formula & space group & case & theory & r_min(Cu–Ge), charge state q = +1 [Å] \\
\hline
alpha-GeTe & #160 & Cu interstitial & DD-RSH-CAM & 2.42 \\